Crystal & Symmetry & System & Functional & Remark & ΔE_sub [eV] \\
\hline
wurtzite GaN & - & Be incorporated on the Ga sublattice (BeGa), 1 in 18 & DFT (LDA) & doubtful: it includes the strain energy of another functional's geometry & 1.16 \\
W3Pd13 & Amm2, orthorhombic & Nb incorporated on the W sublattice (NbW) (next to 11 Pd and 1 W), 1 in 6 & MACE-MPA-0 (machine-learned potential) & - & -1.36 \\
Mo5B2P & Fmmm & Ga substituting for B, 1 in 8 & r²SCAN+D3(BJ) & - & 2.39 \\
CaIn2Bi2 & P63/mmc & Mg substituting for Ca, 1 in 6 & mBEEF & doubtful: it includes the strain energy of another functional's geometry & 1.76 \\
Ti3TaRu2 & P4/mmm, tetragonal & Nb incorporated on the Ta sublattice (NbTa), 1 in 4 & PET-OMAD-S (machine-learned potential) & - & -0.03 \\
huanzalaite (MgWO4) & - & In incorporated on the W sublattice (InW), 1 in 4 & DFT-PBEsol & - & 9.51 \\
Sc4PAsSb2 & P2/m, monoclinic & Se incorporated on the As sublattice (SeAs), 1 in 4 & DFT (r2SCAN) & - & -0.81 \\
Hf5Mo5Ge6 & P321, trigonal & Bi incorporated on the Ge sublattice (BiGe) (next to 2 Ge, 5 Hf and 4 Mo), 1 in 12 & DFT (r2SCAN) & - & 2.54 \\
Mg4Rh7As6 & Im-3m, cubic & Mn incorporated on the Mg sublattice (MnMg), 1 in 8 & AM05 & doubtful: it includes the strain energy of another functional's geometry & 1.43 \\
Sr2SnO4 & P4_2/ncm, tetragonal & Si incorporated on the Sn sublattice (SiSn), 1 in 4 & hybrid DFT (HSE06) & - & -2.83 \\
CsCl-type TmCd & - & In incorporated on the Cd sublattice (InCd), 1 in 16 & DFT-PBEsol & - & -0.35 \\
In2GaAs3 & R3, rhombohedral & Si incorporated on the Ga sublattice (SiGa) (site 1 of 2), 1 in 4 & DFT (LDA) & doubtful: it includes the strain energy of another functional's geometry & 1.17 \\
La3YPt8 & Cm, monoclinic & Ni incorporated on the Pt sublattice (NiPt) (site 1 of 4), 1 in 24 & DFT (r2SCAN) & - & 0.95 \\
Cr6AlP & Pm-3, cubic & Se incorporated on the P sublattice (SeP), 1 in 4 & MS-PBEl & - & 2.03 \\
Li2Ag2TiS4 & I-42m, tetragonal & Sb incorporated on the Ti sublattice (SbTi), 1 in 4 & vdW-DF-C09 & doubtful: it includes the strain energy of another functional's geometry & 5.94 \\
Ti5Te4 & I4/m, tetragonal & Cr incorporated on the Ti sublattice (CrTi) (12-fold site), 1 in 15 & SOGGA & doubtful: it includes the strain energy of another functional's geometry & 1.37 \\
ZrNb2WN4 & P3m1, trigonal & Mo incorporated on the Nb sublattice (MoNb) (site 1 of 2), 1 in 8 & hybrid DFT (HSE06) & - & 1.89 \\
Ga3PAsSb & Pmn21 & Pb substituting for Ga (next to 1 As, 2 P and 1 Sb), 1 in 12 & PET-MAD-S 1.6 (machine-learned potential) & - & 1.55 \\
Cu9Zn2Ge & P4/mmm & Cd substituting for Zn, 1 in 8 & r²SCAN+D3(BJ)-ATM & - & 0.66 \\
Nb3Sb2Te5 & I-43m & Sn substituting for Sb, 1 in 8 & optB86b-vdW & doubtful: it includes the strain energy of another functional's geometry & 0.60 \\
wurtzite InP & - & Sb incorporated on the P sublattice (SbP), 1 in 18 & OFR2 & doubtful: it includes the strain energy of another functional's geometry & 0.62 \\
RbC2N2I3 & Pmmn & Se substituting for I (1-fold site), 1 in 12 & hybrid DFT (HSE06) & doubtful: it includes the strain energy of another functional's geometry & 0.89 \\
Pd13Al9 & P-3m1, trigonal & In incorporated on the Al sublattice (InAl) (site 1 of 3), 1 in 18 & hybrid DFT (HSE06) & - & 0.82 \\
CrCo3 & P4/mmm, tetragonal & Ir incorporated on the Co sublattice (IrCo) (next to 8 Co and 4 Cr), 1 in 24 & r²SCAN+rVV10 & doubtful: it includes the strain energy of another functional's geometry & -0.83 \\
chalcopyrite ZnSiAs2 & - & Au incorporated on the Zn sublattice (AuZn), 1 in 16 & AM05 & doubtful: it includes the strain energy of another functional's geometry & 1.33 \\
Sc2SbTe & P4/mmm & S substituting for Te, 1 in 8 & SevenNet-0 (machine-learned potential) & - & -1.04 \\
Sn3Ge5Si4 & Cm, monoclinic & C incorporated on the Ge sublattice (CGe) (site 5 of 5), 1 in 15 & TM & doubtful: it includes the strain energy of another functional's geometry & 1.71 \\
La12AgAl3 & P4/mmm, tetragonal & Cd incorporated on the Al sublattice (CdAl) (site 2 of 2), 1 in 6 & r²SCAN+SOC & doubtful: it includes the strain energy of another functional's geometry & 0.30 \\
L12 TaRh3 & - & Mn incorporated on the Rh sublattice (MnRh), 1 in 24 & hybrid DFT (HSE06) & - & 0.77 \\
Ga2Te5 & I4/m, tetragonal & Ir incorporated on the Ga sublattice (IrGa), 1 in 8 & r²SCAN+D3(BJ)-ATM & doubtful: it includes the strain energy of another functional's geometry & 2.04 \\
VRh3Ga2 & P4/mmm, tetragonal & Cd incorporated on the Ga sublattice (Cd(Ga)), 1 in 8 & DFT (r2SCAN) & - & 1.35 \\
K2AgSb & Cmcm & Zn substituting for Ag, 1 in 8 & DFT-PBEsol & doubtful & 0.70 \\